Calculated properties

r2SCAN gives Sc3IrPt2Sn3 [P-62m] a formation energy per atom of -1.04 eV/atom. r2SCAN gives Eu2InN [R-3m] a formation energy per atom of -0.83 eV/atom. r2SCAN gives cubic Cs2HgMnCl6 [Fm-3m] a formation energy per atom of -1.69 eV/atom. r2SCAN predicts that LaLuAl4 [F-43m] has a formation energy per atom of -0.49 eV/atom. Measurements on BiCl3 (phase not stated) find a formation enthalpy of -379.1 kJ/mol (298 K). HSE06+D3 predicts that BiCl3 [R-3] has a formation energy per atom of -1.08 eV/atom. r2SCAN predicts that orthorhombic Cs2Pt4Cd3 [Ibam] has a formation energy per atom of -0.03 eV/atom. PBE gives rhombohedral ScNb3O6 [R-3] a formation energy per atom of -2.64 eV/atom. r2SCAN gives Ag3BO3-II [R-3c] a formation energy per atom of -0.99 eV/atom. r2SCAN+rVV10 gives trigonal InSeCl (indium selenide chloride) [P-3m1] a formation energy per atom of -1.00 eV/atom. r2SCAN+rVV10 predicts that orthorhombic Au2ThCl6 [Ibam] has a formation energy per atom of -1.47 eV/atom. r2SCAN gives monoclinic ThV2O6 [C2/m] a formation energy per atom of -3.12 eV/atom. rev-vdW-DF2 predicts that trigonal Li2B2O3F2 [P321] has a formation energy per atom of -2.59 eV/atom.